- Sr2SnHfO6 (space group P4/mmm, #123): PBE formation energy from the elements -2.76 eV atom⁻¹
- In2AsSb (space group C222), -1.5% uniaxial strain along [100]: LDA volume per atom 23.9 Å^3/atom
- ordered InP0.25Sb0.75 (space group Pmm2, #25): PBEsol+D3(BJ) (remark: doubtful: it includes the strain energy of another functional's geometry) formation energy from the elements -0.01 eV atom⁻¹
- NbReS4 (space group R3m, #160), at a pressure of 1.5 GPa: PBE density of states N(E) averaged over approximately EF ± 0.2 eV 0.591 states/eV per atom, spin polarisation near the Fermi level 16.43 %, maximum site-projected spin moment 0.252 μ_B